Simulation summary

When interstitial Mn in diamond cubic Si in Fd-3m (charge +2, spin 5/2, about Td symmetry, nucleus: Si with 4 Si at 2.35 Å, 4.82 Å from the atom with the most spin, mean of 4 alike) is calculated with r2SCAN on HSE06 geometries (remark: the isotropic part lacks core polarization), the isotropic HFCC of ²⁹Si is -2.62 MHz and the b(²⁹Si) (A∥ = a + 2b) is -0.79 MHz.